Calculated properties

Crystal; Case; Theory; Remark; Out-of-plane electric field in the film (negative if it opposes the polarization) [MV/cm]
Cr(001)/P4mm-BaTiO3(001)/Cr(001) junction in short circuit; 16 cation planes thick, ending in TiO2 below and BaO above, bcc Cr strained to fit the film, single domain, polarized away from the top interface; PBEsol on r2SCAN+rVV10 geometries; "not checked against measurements; an interface reacted; carriers spilled into the film in r2SCAN+rVV10, so barriers and fields reflect a pinned band edge, not the interface"; 1.5
a shorted capacitor of wurtzite GaN (0001) between Cu(111) electrodes; 8 cation planes thick, fcc Cu strained to fit the film, abrupt single-domain model; PBEsol on r2SCAN+rVV10 geometries; not checked against measurements; 0.4
a shorted capacitor of polar (Pca21) Hf0.5Zr0.5O2 (111) between Ru(0001) electrodes; 6 cation planes thick, ordered alloy, hcp Ru strained to fit the film, abrupt single-domain model, polarization counted from cubic fluorite, with Si in place of all the outermost cations at its top interface, polarized away from the top interface; LDA on r2SCAN+rVV10 geometries; "not checked against measurements; the film became distorted at an interface"; 1.9
P4mm PbTiO3(001) ferroelectric capacitor with SrO-terminated SrRuO3(001) top and bottom electrodes in short circuit; 17 cation planes thick, ending in TiO2, cubic perovskite SrRuO3 strained to fit the film, abrupt single-domain model, with Zr in place of all the outermost cations at its top interface, polarized toward the top interface; r2SCAN+rVV10; "not checked against measurements; sensitive to spin; a band edge is near the Fermi level in r2SCAN+rVV10, so carriers may spill into the film"; -4.6
a shorted capacitor of polar (Pca21) Hf0.5Zr0.5O2 (001) between SrO-ended SrVO3(001) electrodes; 8 cation planes thick, ordered alloy, cubic perovskite SrVO3 strained to fit the film, abrupt single-domain model, polarization counted from cubic fluorite; PBEsol on r2SCAN+rVV10 geometries; "not checked against measurements; the electrode is strained by up to 6.8%; sensitive to spin"; 2.0
capacitor at V = 0 (film: wurtzite AlN (0001), both electrodes: IrO2 (101) with O termination); 8 cation planes thick, rutile IrO2 strained to fit the film, single domain; PBEsol on r2SCAN+rVV10 geometries; "not checked against measurements; an electrode reconstructed; an interface reacted"; -1.9
Pt(001)/P4mm-PbTiO3(001)/Pt(001) junction in short circuit; 17 cation planes thick, ending in PbO, fcc Pt strained to fit the film, abrupt single-domain model, with Ca in place of all the outermost cations at its top interface, polarized toward the top interface; r2SCAN+rVV10; "not checked against measurements; carriers spilled into the film in r2SCAN+rVV10, so barriers and fields reflect a pinned band edge, not the interface"; -4.4
orthorhombic (Pca2_1) Hf0.5Zr0.5O2(001) ferroelectric capacitor with W(110) electrodes at zero bias; 8 cation planes thick, ordered alloy, bcc W strained to fit the film, abrupt single-domain model, polarization counted from cubic fluorite, with 1/2 O removed for each outermost cation at its top interface, polarized away from the top interface; r2SCAN+rVV10; not checked against measurements; 1.7
a shorted capacitor of polar (Pca21) Hf0.5Zr0.5O2 (001) between Ti-ended TiN(111) electrodes; 8 cation planes thick, ordered alloy, rock-salt TiN strained to fit the film, abrupt single-domain model, polarization counted from cubic fluorite; RPBE on r2SCAN+rVV10 geometries; "not checked against measurements; the film became distorted at an interface"; -1.7
capacitor at V = 0 (film: wurtzite Al0.67Sc0.33N (0001), both electrodes: HfN (111) with Hf termination); 8 cation planes thick, ordered alloy with zigzag chains of the rarer cation, rock-salt HfN strained to fit the film, abrupt single-domain model; PBEsol in Quantum ESPRESSO on r2SCAN+rVV10 geometries; "not checked against measurements; a band edge is near the Fermi level in r2SCAN+rVV10, so carriers may spill into the film"; -2.3
a shorted capacitor of wurtzite Al0.75Sc0.25N (0001) between B-ended ZrB2(0001) electrodes; 8 cation planes thick, ordered alloy with zigzag chains of the rarer cation, AlB2-type ZrB2 strained to fit the film, abrupt single-domain model; TASK on r2SCAN+rVV10 geometries; not checked against measurements; 7.3
Al(111)/w-Al0.67Sc0.33N(0001)/Al(111) capacitor in short circuit; 8 cation planes thick, ordered alloy with zigzag chains of the rarer cation, fcc Al strained to fit the film, abrupt single-domain model, with 1 N removed and 1 O added for each outermost cation at its top interface, polarized away from the top interface; r2SCAN+rVV10; not checked against measurements; 3.0
a shorted capacitor of polar (Pca21) Hf0.5Zr0.5O2 (001) between Mo(110) electrodes; 8 cation planes thick, ordered alloy, bcc Mo strained to fit the film, abrupt single-domain model, polarization counted from cubic fluorite, with 1 O added for each outermost cation at its top interface, polarized away from the top interface; r2SCAN+rVV10; not checked against measurements; -3.2
a shorted capacitor of tetragonal (P4mm) PbTiO3 (001) between TiN(001) electrodes; 16 cation planes thick, ending in TiO2 below and PbO above, rock-salt TiN strained to fit the film, abrupt single-domain model, polarized away from the top interface; r2SCAN+rVV10; "not checked against measurements; the electrode is strained by up to 8.1%; sensitive to the k-mesh; carriers spilled into the film in r2SCAN+rVV10, so barriers and fields reflect a pinned band edge, not the interface"; -0.6
short-circuited TaN(111)/HfO2(001)/TaN(111) capacitor with a polar Pca2_1 film and Ta-terminated electrodes; 8 cation planes thick, rock-salt TaN strained to fit the film, abrupt single-domain model, polarization counted from cubic fluorite; RPBE on r2SCAN+rVV10 geometries; "not checked against measurements; an electrode reconstructed"; 3.6
Ir(001)/w-AlN(0001)/Ir(001) capacitor in short circuit; 8 cation planes thick, fcc Ir strained to fit the film, abrupt single-domain model; TASK on r2SCAN+rVV10 geometries; not checked against measurements; 3.4